We ran scalar-relativistic r2SCAN on a single gas-phase pair of neutral Mo atoms (lowest state found, φ defined by V(r) = (Z_1Z_2e²/4πε_0r)φ(r)) (remark: not checked against measurements) and found that its screening function (0.3 Å apart) is 0.124, its screening function (0.35 Å apart) is 0.0987, its screening function (0.4 Å apart) is 0.0800, its screening function (0.45 Å apart) is 0.0631, its screening function (0.5 Å apart) is 0.0505 and its screening function (0.6 Å apart) is 0.0341. When a pair of neutral B and Pt atoms in vacuum (lowest state found, φ defined by V(r) = (Z_1Z_2e²/4πε_0r)φ(r)) is calculated with scalar-relativistic r2SCAN (remark: not checked against measurements), the screening function (0.2 Å apart) is 0.220, the screening function (0.25 Å apart) is 0.169, the screening function (0.3 Å apart) is 0.133, the screening function (0.35 Å apart) is 0.105, the screening function (0.4 Å apart) is 0.0837 and the screening function (0.45 Å apart) is 0.0672. When an isolated pair of neutral F and Y atoms (lowest electronic state found, the interaction energy over the bare nuclei's repulsion) is calculated with scalar-relativistic r2SCAN (remark: not checked against measurements), the screening function (0.45 Å apart) is 0.0873, the screening function (0.5 Å apart) is 0.0724, the screening function (0.6 Å apart) is 0.0501, the screening function (0.7 Å apart) is 0.0335, the screening function (0.8 Å apart) is 0.0220 and the screening function (0.9 Å apart) is 0.0143. We ran scalar-relativistic r2SCAN on an isolated pair of neutral O and Hg atoms (lowest electronic state found, the interaction energy over the bare nuclei's repulsion) (remark: not checked against measurements) and found that its screening function (0.2 Å apart) is 0.217, its screening function (0.25 Å apart) is 0.168, its screening function (0.3 Å apart) is 0.131, its screening function (0.35 Å apart) is 0.102, its screening function (0.4 Å apart) is 0.0816 and its screening function (0.45 Å apart) is 0.0660. When a pair of neutral He and Br atoms in vacuum (lowest state found, φ defined by V(r) = (Z_1Z_2e²/4πε_0r)φ(r)) is calculated with scalar-relativistic r2SCAN (remark: not checked against measurements), the screening function (1.3 Å apart) is 0.00766, the screening function (1.4 Å apart) is 0.00586, the screening function (1.5 Å apart) is 0.00445, the screening function (1.6 Å apart) is 0.00336, the screening function (1.8 Å apart) is 0.00189 and the screening function (2 Å apart) is 0.00103. We ran scalar-relativistic r2SCAN on a pair of neutral Ca and Ba atoms in vacuum (lowest state found, φ defined by V(r) = (Z_1Z_2e²/4πε_0r)φ(r)) (remark: not checked against measurements) and found that its screening function (0.25 Å apart) is 0.175, its screening function (0.3 Å apart) is 0.135, its screening function (0.35 Å apart) is 0.106, its screening function (0.4 Å apart) is 0.0856, its screening function (0.45 Å apart) is 0.0703 and its screening function (0.5 Å apart) is 0.0581. We ran scalar-relativistic r2SCAN on an isolated pair of neutral Cs and Ir atoms (lowest electronic state found, the interaction energy over the bare nuclei's repulsion) (remark: not checked against measurements) and found that its screening function (0.9 Å apart) is 0.00787, its screening function (1 Å apart) is 0.00550 and its screening function (1.1 Å apart) is 0.00381. We ran scalar-relativistic r2SCAN on a single gas-phase pair of neutral Na atoms (lowest state found, φ defined by V(r) = (Z_1Z_2e²/4πε_0r)φ(r)) (remark: not checked against measurements) and found that its screening function (0.8 Å apart) is 0.0424, its screening function (0.9 Å apart) is 0.0291, its screening function (1 Å apart) is 0.0197, its screening function (1.1 Å apart) is 0.0135, its screening function (1.2 Å apart) is 0.00928 and its screening function (1.3 Å apart) is 0.00652.